Simulation summary

We ran r²SCAN with HSE06 band edges on Li on Mg's site in Mg6GeO8 (space group Fm-3m) (in the growth that favours it most) (remark: further charges may be stable) and found that its formation energy (E_F = E_g/2) is 0.16 eV.